Simulation summary

- gaseous Pt(PMe3), name: (trimethylphosphine)platinum: ωB97M-V//ωB97X-D3(BJ) weight of Pt-centered 5d orbitals in the vertical-ionization hole orbital 47 %, weight of Pt-centered 6s orbitals in the vertical-ionization hole orbital 40 %, weight of P-centered 3p orbitals in the vertical-ionization hole orbital 10 %, root-mean-square radius of the orbital emptied on vertical ionisation 1.6 angstrom
- gaseous PtCl(CO)2, name: dicarbonylchloroplatinum: ωB97M-V//ωB97X-D3(BJ) weight of Pt-centered 5d orbitals in the vertical-ionization hole orbital 40 %, weight of Cl-centered 3p orbitals in the vertical-ionization hole orbital 18 %, weight of C-centered 2s orbitals in the vertical-ionization hole orbital 18 %, weight of C-centered 2p orbitals in the vertical-ionization hole orbital 9 %, weight of Pt-centered 6s orbitals in the vertical-ionization hole orbital 5 %, ionized-orbital character not attributable to occupied free-atom shells (vertical ionization) 6 %